Crystal  Space group  Case  Functional  Remark  E_form [eV]
Mg3Cd2HgTe6  Cm  neutral Te vacancy (site 5 of 6), 36-atom cell, from the pure elements  AM05  doubtful: it includes the strain energy of another functional's geometry  2.24
Zn14AgHf  #38  neutral zinc vacancy defect (VZn) (next to 14 Zn), 32-atom cell, from the pure elements  r2SCAN+SOC  -  0.12
Zn9Cu2Ca  #191  neutral zinc vacancy defect (VZn) (8-fold site), 36-atom cell, from the pure elements  HSE06  doubtful: it includes the strain energy of another functional's geometry  0.95
PdPt3Ge2  Pmc21  neutral Pd-on-Ge antisite (next to 4 Pd and 5 Pt), 24-atom cell, from the pure elements  MS0  doubtful: it includes the strain energy of another functional's geometry  2.20
AlIn7Sb8  #38  neutral antimony vacancy defect (VSb) (site 4 of 4), 32-atom cell, from the pure elements  SevenNet-0 (machine-learned potential)  -  1.79
AgHgPS4  Pc  neutral P-on-Hg antisite, 28-atom cell, from the pure elements  HSE06  doubtful: it includes the strain energy of another functional's geometry  2.33
PdPtTi2Ge2  #6  neutral germanium vacancy defect (VGe) (site 7 of 8), 48-atom cell, from the pure elements  HSE06  doubtful: it includes the strain energy of another functional's geometry  4.52
InMgCa  #139  neutral hydrogen in an interstitial position (H_i), 30-atom cell, from the pure elements  HSE06  doubtful: it includes the strain energy of another functional's geometry  -0.19
In3BN4  #215  neutral boron vacancy defect (VB), 64-atom cell, from the pure elements  PET-OMAD-S (machine-learned potential)  -  6.73
Sn3Ta2Se10  #164  neutral lithium in an interstitial position (Li_i), 45-atom cell, from the pure elements  HSE06+D3(BJ)  doubtful: it includes the strain energy of another functional's geometry  -1.64
Al5P4Sb  Cm  neutral P vacancy (site 3 of 4), 50-atom cell, from the pure elements  HSE06  -  4.49
Ti2AlC  R-3m  neutral Ti-on-Al antisite, 28-atom cell, from the pure elements  PBEsol  -  1.07
Pt3Ni5GeSi3  Pm  neutral Pt vacancy (14-fold site), 24-atom cell, from the pure elements  r2SCAN  doubtful: a label or description may not fit the structure that was computed  1.32
ReVMo2Te8  #44  neutral tellurium vacancy defect (Va_Te) (site 4 of 4), 24-atom cell, from the pure elements  r2SCAN+rVV10  doubtful: the cell, or its vacuum, may be too small for this result  1.82
Ba2PdAg3Sb4  P-4m2  neutral H interstitial, 30-atom cell, from the pure elements  PBEsol  -  0.17
Ge3Si  Cmcm  neutral Cu interstitial, 32-atom cell, Ge-rich  r2SCAN  -  1.95
Hf2TiCN2  P-3m1  neutral N-on-C antisite, 24-atom cell, from the pure elements  optB88-vdW  doubtful: it includes the strain energy of another functional's geometry  -2.00
CuAg2BaF8  #82  neutral silver vacancy defect (VAg) (4-fold site), 24-atom cell, from the pure elements  LDA  doubtful: it includes the strain energy of another functional's geometry  4.17
Ba3NaSbO6  #167  neutral antimony vacancy defect (VSb), 44-atom cell, from the pure elements  PBEsol  -  12.19
Al3InP2Sb2  #156  neutral aluminum vacancy defect (VAl) (next to 4 Sb), 32-atom cell, from the pure elements  r2SCAN  doubtful  2.48
Co2YLa  #38  neutral interstitial cobalt (Co_i), 28-atom cell, from the pure elements  optPBE-vdW  doubtful: it includes the strain energy of another functional's geometry  1.57
WMo3S4Te4  P-6m2  neutral S vacancy (next to 3 W), 48-atom cell, from the pure elements  r2SCAN+rVV10  -  4.18
AgIrCa2C  #123  neutral iridium vacancy defect (VIr), 30-atom cell, from the pure elements  r2SCAN  -  3.94
AlSc2Y  #123  neutral aluminum-on-yttrium antisite defect (AlY), 32-atom cell, from the pure elements  MACE-MPA-0 (machine-learned potential)  -  -0.31
W3V3N4  #99  neutral nitrogen vacancy defect (Va_N) (site 3 of 4), 40-atom cell, from the pure elements  MACE-MPA-0 (machine-learned potential)  -  0.55
SnPb3SSe3  #160  neutral lead vacancy defect (VPb) (site 2 of 3), 32-atom cell, from the pure elements  PBEsol  -  1.71
shandite-type Tl2Pd3S2  -  neutral nitrogen in an interstitial position (N_i), 28-atom cell, from the pure elements  r2SCAN  -  2.55
Nb5Ta2  #139  neutral niobium vacancy defect (VNb) (site 1 of 3), 35-atom cell, Nb-rich  PET-OMAD-S (machine-learned potential)  -  2.67
Zn3IrHf4  #47  neutral zinc-on-hafnium antisite defect (ZnHf) (next to 8 Zn), 32-atom cell, from the pure elements  PET-MAD-S 1.6 (machine-learned potential)  -  0.48
Sr5Ge2Si  I4/mcm  neutral Ge vacancy, 32-atom cell, from the pure elements  PET-OMat-S (machine-learned potential)  -  1.78
Ti2Pd9Ge  P4/mmm  neutral Ge vacancy, 48-atom cell, from the pure elements  LDA  doubtful: it includes the strain energy of another functional's geometry  2.65
GaCa5Ge2  #140  neutral germanium-on-gallium antisite defect (GeGa), 32-atom cell, from the pure elements  mBEEF  doubtful: it includes the strain energy of another functional's geometry  -0.83